DFT results

formula	space group	case	functional	remark	E_form [eV]
PdNb2S2Se4	C2/m	neutral interstitial oxygen, supercell size: 27 atoms, reference: pure elements	TM	doubtful: it includes the strain energy of another functional's geometry	-0.46
Ag2Al	Cm	neutral silver monovacancy (site 1 of 4), 36-atom supercell, Al-rich conditions	DFT-PBEsol	-	0.81
YZr3N4	Pm-3m	neutral interstitial carbon, supercell size: 32 atoms, reference: pure elements	optB88-vdW	doubtful: it includes the strain energy of another functional's geometry	4.14
Ba5Bi2O2	P4/mmm	neutral oxygen monovacancy, supercell size: 36 atoms, reference: pure elements	DFT (r2SCAN)	-	5.74
LaRuPd2Al4	R-3m	neutral lanthanum monovacancy, supercell size: 32 atoms, reference: pure elements	DFT-PBEsol	-	3.46
Sr2ZnGa3Al4	P-4m2	neutral strontium monovacancy, supercell size: 40 atoms, reference: pure elements	hybrid DFT (HSE06)	doubtful: it includes the strain energy of another functional's geometry	3.04
Au14ZnIn	P4/mmm	neutral interstitial boron, supercell size: 32 atoms, reference: pure elements	DFT-PBEsol	-	1.72
Cs2TlMnCl6	Fm-3m	neutral antisite thallium on the cesium sublattice, supercell size: 40 atoms, reference: pure elements	hybrid DFT (HSE06)	doubtful: it includes the strain energy of another functional's geometry	2.41
Nb2CuAl3	R-3m	neutral aluminum monovacancy, supercell size: 24 atoms, reference: pure elements	MS1	doubtful: it includes the strain energy of another functional's geometry	3.04
Y3Pt2Au3	P31m	neutral antisite platinum on the gold sublattice, supercell size: 24 atoms, reference: pure elements	hybrid DFT (HSE06)	doubtful: it includes the strain energy of another functional's geometry	-0.58
C6NH6Br3	P21/m	neutral hydrogen monovacancy (site 3 of 5), supercell size: 32 atoms, reference: pure elements	PBEsol+D3(BJ)	doubtful: it includes the strain energy of another functional's geometry	2.95
Hf4ZrSe10	C2/m	neutral selenium monovacancy (site 1 of 3), supercell size: 45 atoms, reference: pure elements	rVV10	doubtful	2.94
Zr4ZnGa	P4/mcc	neutral Zn-on-Zr antisite, 24-atom cell, from the pure elements	PET-OMat-S (machine-learned potential)	-	0.78
TaFePt14	P4/mmm	neutral platinum monovacancy (site 3 of 5), supercell size: 32 atoms, reference: pure elements	SevenNet-0 (machine-learned potential)	-	0.96
CaMg4Ir	Pmma	neutral iridium monovacancy, supercell size: 24 atoms, reference: pure elements	r2SCAN+rVV10	doubtful: it includes the strain energy of another functional's geometry	1.80
Ti4CrCN4	C2/m	neutral C-on-N antisite (next to 2 Cr and 4 Ti), 30-atom cell, from the pure elements	DFT (r2SCAN)	not the ground state; doubtful: it includes the strain energy of another functional's geometry	1.81
Ca2TiO4	Fddd	neutral titanium monovacancy, supercell size: 28 atoms, reference: pure elements	MACE-MPA-0 (machine-learned potential)	-	14.64
β-platinum dioxide	-	neutral oxygen monovacancy, 24-atom supercell, O-rich conditions	DFT (LDA)	doubtful: it includes the strain energy of another functional's geometry	3.57
In2Al2NAs3	Amm2	neutral antisite arsenic on the nitrogen sublattice, supercell size: 32 atoms, reference: pure elements	DFT (LDA)	doubtful: it includes the strain energy of another functional's geometry	-0.56
K2Na2SSe	P4mm	neutral interstitial hydrogen, supercell size: 24 atoms, reference: pure elements	PBEsol+D3(BJ)	doubtful: it includes the strain energy of another functional's geometry	1.66
Ba2YZrO6	C2/m	neutral oxygen monovacancy (4-fold site), supercell size: 30 atoms, reference: pure elements	MACE-MPA-0 (machine-learned potential)	-	-0.51
SnTeS4	-	neutral Te-on-S antisite (next to 1 Sn and 2 Te) in a sheet, 36-atom cell, from the pure elements	rev-vdW-DF2	doubtful: it includes the strain energy of another functional's geometry	0.43
InAlS2	I4/mcm	neutral sulfur monovacancy, supercell size: 32 atoms, reference: pure elements	DFT-PBEsol	-	3.20
MgHfFe4	F-43m	neutral antisite iron on the hafnium sublattice, supercell size: 24 atoms, reference: pure elements	optB86b-vdW	doubtful: it includes the strain energy of another functional's geometry	1.90
CdS	R3m	neutral O interstitial, 40-atom cell, S-rich	r2SCAN+D3(BJ)-ATM	doubtful: it includes the strain energy of another functional's geometry	0.15
PtSbS	P213	neutral platinum monovacancy, supercell size: 24 atoms, reference: pure elements	DFT (r2SCAN)	-	0.85
Mg2Pt9Ga	P4/mmm	neutral Pt vacancy (site 1 of 4), 24-atom cell, from the pure elements	DFT-PBEsol	-	1.44
Ga3Al3PAs5	Pm	neutral Al vacancy (site 1 of 3), 24-atom cell, from the pure elements	DFT (LDA)	doubtful: it includes the strain energy of another functional's geometry	3.80
HfZrMoN3	P63mc	neutral Mo-on-Zr antisite, 48-atom cell, from the pure elements	DFT-PBEsol	-	2.57
TaRu2Rh	P4/mmm	neutral Ta-on-Rh antisite, 32-atom cell, from the pure elements	DFT (r2SCAN)	-	1.00
InAl2BN4	P-42m	neutral aluminum monovacancy, supercell size: 64 atoms, reference: pure elements	PET-OMat-S+D3(BJ) (machine-learned potential)	-	7.18
TaW3S5Se3	Pm	neutral sulfur monovacancy (site 5 of 5), supercell size: 24 atoms, reference: pure elements	SOGGA	doubtful: it includes the strain energy of another functional's geometry	3.17